Calculated properties

## Sc₃FeAg in P2₁/m
DFT-r2SCAN results
smallest iron–iron separation d_min: 2.30 Å
first-neighbor distance r(Sc–Fe): 2.71 Å
first-neighbor distance r(Sc–Ag): 2.81 Å

## AgBi5Nb4O18 in Cm
DFT-r2SCAN results
first-neighbor distance r(Nb–O): 1.85 Å
first-neighbor distance r(Bi–O): 2.18 Å
first-neighbor distance r(Ag–O): 2.45 Å

## MnBr₄ in C2/c
r2SCAN+U+rVV10 results
first-neighbor distance r(Mn–Br): 2.40 Å

## Ca₂Au₅Si₃ in Cmc2₁
DFT-r2SCAN results
first-neighbor distance r(Au–Si): 2.42 Å
first-neighbor distance r(Ca–Au): 2.97 Å
first-neighbor distance r(Ca–Si): 3.04 Å

## C5H8N4O6 in P-1
r2SCAN+rVV10 results
first-neighbor distance r(H–O): 0.98 Å
first-neighbor distance r(H–N): 1.01 Å
first-neighbor distance r(C–H): 1.08 Å
first-neighbor distance r(C–O): 1.23 Å
first-neighbor distance r(O–N): 1.23 Å
first-neighbor distance r(C–N): 1.31 Å

## KHgPdCl₆ in C2
r2SCAN+rVV10 results
first-neighbor distance r(Pd–Cl): 2.33 Å
first-neighbor distance r(Hg–Cl): 2.55 Å
first-neighbor distance r(K–Cl): 3.07 Å

## SrCu₂SiS₄ in I4̄2m
DFT-r2SCAN results
first-neighbor distance r(Si–S): 2.13 Å
first-neighbor distance r(Cu–S): 2.38 Å
first-neighbor distance r(Sr–S): 2.96 Å

## NaBeVO₄ in I4̄
DFT-r2SCAN results
first-neighbor distance r(Be–O): 1.62 Å
first-neighbor distance r(V–O): 1.71 Å
first-neighbor distance r(Na–O): 2.37 Å

## Y₂RuF₂ in I4/mmm
DFT-r2SCAN results
first-neighbor distance r(Y–F): 2.38 Å
first-neighbor distance r(Y–Ru): 3.00 Å

## Tl₃CmBr₆ in P2₁/c
r2SCAN+rVV10 results
shortest Cm–Br bond length: 2.85 Å
first-neighbor distance r(Tl–Br): 3.22 Å

## La₅As₂O₁₀Br in C2/m
DFT-r2SCAN results
first-neighbor distance r(As–O): 1.76 Å
first-neighbor distance r(La–O): 2.34 Å
first-neighbor distance r(O–Br): 3.33 Å

## wurtzite LiBr
DFT-r2SCAN results
first-neighbor distance r(Li–Br): 2.53 Å

## Sr₂Ni₃ZnAs₄ in P4̄m2
DFT-r2SCAN results
first-neighbor distance r(Ni–As): 2.40 Å
first-neighbor distance r(Zn–As): 2.54 Å
first-neighbor distance r(Sr–As): 3.21 Å

## Ba₈IrPt₂In in P2/m
DFT-r2SCAN results
first-neighbor distance r(Ba–Ir): 3.03 Å
first-neighbor distance r(Ba–Pt): 3.16 Å
first-neighbor distance r(Ba–In): 3.45 Å

## Hf₂CBi in P6₃/mmc
DFT-r2SCAN results
first-neighbor distance r(Hf–C): 2.30 Å
first-neighbor distance r(Hf–Bi): 3.09 Å

## LiYI₃ in P2₁/m
r2SCAN+rVV10 results
first-neighbor distance r(Li–I): 2.74 Å
first-neighbor distance r(Y–I): 3.08 Å